Simulation summary

W(110) (bare) versus SiOCH, represented by methylated amorphous SiO2 with 2.8 Si–CH3 and 1.4 OH per nm², initial uptake of pentakis(dimethylamido)tantalum after the inhibitor acetic acid (100 Pa; a layer with a one-molecule gap in each cell wherever it stays, which leaves SiOCH with none), P_prec = 10 Pa by transition-state theory on optB88-vdW//r2SCAN+rVV10 (no better than guessing on published processes) (remark: r2SCAN+rVV10 missed its lab check on sticking probabilities; first steps on ideal surfaces, not a film's selectivity; one patch of a glass that a learned potential made; the slab may have a lower form; this approach missed its lab check on selectivity; uptake on W(110) is rough) → log10 of the uptake selectivity for W(110) over SiOCH (ratio of rates) at 150 °C -81.0, log10 of the uptake selectivity for W(110) over SiOCH (ratio of rates) at 250 °C -67.4, log10 of the uptake selectivity for W(110) over SiOCH (ratio of rates) at 350 °C -58.2